Simulation summary

crystal & space group & case & theory & remark & electron-phonon resistivity at 300 K [μΩ cm] \\
\hline
Sc2NiAl8 & P4/mmm, No. 123 & - & r²SCAN & - & 9.8 \\
ScIrSn & F-43m, No. 216 & - & r²SCAN & - & 59.6 \\
Sr2Pd3 & Immm, No. 71 & - & GGA-PBEsol & - & 14.2 \\
Rh2PtIn & I4/mmm & - & GGA-PBEsol & - & 48.2 \\
TiTaWPt & F-43m, No. 216 & - & GGA-PBEsol & - & 27.7 \\
BaAu2InSn & I-4m2, No. 119 & - & r²SCAN & - & 24.3 \\
Co2SnGe2 & P-3m1, No. 164 & on the lattice of Co2GaGe2 & GGA-PBEsol & - & 32.1 \\
TiMo3N4 & P-3m1, No. 164 & - & GGA-PBEsol & - & 25.7 \\
Au5Cu & P-62m, No. 189 & on the lattice of Au5Ag & GGA-PBEsol & - & 5.0 \\
La2PdSi & Amm2 & on the lattice of La2CuSi & GGA-PBEsol & - & 170.4 \\
ZrIr2In & I4/mmm, No. 139 & - & GGA-PBEsol & - & 8.4 \\
Y2GeSi2 & Immm, No. 71 & - & GGA-PBEsol & - & 21.0 \\
Nb2W3C2N3 & P-6m2, No. 187 & - & r²SCAN & - & 60.3 \\
HfNbMo2 & Fm-3m & - & r²SCAN & - & 12.8 \\
YIr2GeP & I4mm & - & r²SCAN & - & 25.4 \\
HfTaAg & P4/nmm, No. 129 & - & r²SCAN & - & 29.3 \\
YZrAs & P4/nmm, No. 129 & - & GGA-PBEsol & - & 42.7 \\
Ba2Ag & P-3m1, No. 164 & - & GGA-PBEsol & - & 50.3 \\
V6AlGe & Amm2, No. 38 & - & r²SCAN & - & 83.2 \\
MgAu2Al & Fm-3m, No. 225 & - & GGA-PBEsol & - & 9.8 \\
MoCu2 & I4/mmm, No. 139 & - & r²SCAN & doubtful & 11.3 \\
CaPd2P2 & P4/mmm, No. 123 & - & r²SCAN & - & 22.4 \\
Pt5InSi & P4/mmm, No. 123 & - & GGA-PBEsol & - & 17.2 \\
Si2CGe & P3m1, No. 156 & +2.4% biaxial strain in the (0001) plane & GGA-PBEsol & - & 87.1 \\